Computed values

* K2LiCoH6 (P-3m1): DFT (r2SCAN) band-gap shift per unit pressure 62.0 meV/GPa, computed change in band gap per unit volumetric strain -1.24 eV, computed V(∂Eg^dir/∂V) -1.27 eV, bulk modulus 20.0 GPa
* Mg6Sb2PN (Fm-3m): DFT (r2SCAN) band-gap shift per unit pressure -7.9 meV/GPa, computed change in band gap per unit volumetric strain 0.55 eV, computed V(∂Eg^dir/∂V) 0.55 eV, bulk modulus 69.3 GPa
* Ba2BiInS5 (Cmc21): r²SCAN+rVV10 band-gap shift per unit pressure -11.8 meV/GPa, computed change in band gap per unit volumetric strain 0.54 eV, computed V(∂Eg^dir/∂V) -0.28 eV, bulk modulus 45.2 GPa
* BaMnF6 (R-3): r²SCAN+U band-gap shift per unit pressure -13.5 meV/GPa, computed change in band gap per unit volumetric strain 0.33 eV, computed V(∂Eg^dir/∂V) 0.02 eV, normalized volume derivative of the magnetic moment, (V/M)(dM/dV) 0.03, bulk modulus 24.4 GPa
* Li3LaBi2 (P-3m1): DFT (r2SCAN) band-gap shift per unit pressure -45.9 meV/GPa, computed change in band gap per unit volumetric strain 1.79 eV, computed V(∂Eg^dir/∂V) 1.47 eV, bulk modulus 39.1 GPa
* AgPS (Pnma): DFT (r2SCAN) band-gap shift per unit pressure -4.1 meV/GPa, computed change in band gap per unit volumetric strain 0.24 eV, computed V(∂Eg^dir/∂V) -1.66 eV, bulk modulus 59.0 GPa
* Y4CoSe3 (P2/c): DFT (r2SCAN) band-gap shift per unit pressure -35.9 meV/GPa, computed change in band gap per unit volumetric strain 2.47 eV, computed V(∂Eg^dir/∂V) 2.09 eV, normalized volume derivative of the magnetic moment, (V/M)(dM/dV) 1.53, bulk modulus 68.7 GPa
* ScAlCO (P63mc): DFT (r2SCAN) band-gap shift per unit pressure 0.6 meV/GPa, computed change in band gap per unit volumetric strain -0.12 eV, computed V(∂Eg^dir/∂V) -1.34 eV, bulk modulus 185 GPa
* Bi2NiPtO6 (R3): r²SCAN+U band-gap shift per unit pressure 15.4 meV/GPa, computed change in band gap per unit volumetric strain -1.83 eV, computed V(∂Eg^dir/∂V) -1.82 eV, normalized volume derivative of the magnetic moment, (V/M)(dM/dV) 0.05, bulk modulus 118 GPa
* MgV2O5 (Cmcm): r²SCAN+U band-gap shift per unit pressure -4.8 meV/GPa, computed change in band gap per unit volumetric strain 0.52 eV, computed V(∂Eg^dir/∂V) 0.45 eV, normalized volume derivative of the magnetic moment, (V/M)(dM/dV) 0.28, bulk modulus 108 GPa
* CsNO2 (caesium nitrite) (P3121): DFT (r2SCAN) band-gap shift per unit pressure -40.5 meV/GPa, computed change in band gap per unit volumetric strain 0.75 eV, computed V(∂Eg^dir/∂V) 0.45 eV, bulk modulus 18.5 GPa
* MgZn2S3 (Imm2): DFT (r2SCAN) band-gap shift per unit pressure 63.8 meV/GPa, computed change in band gap per unit volumetric strain -4.57 eV, computed V(∂Eg^dir/∂V) -4.57 eV, bulk modulus 71.5 GPa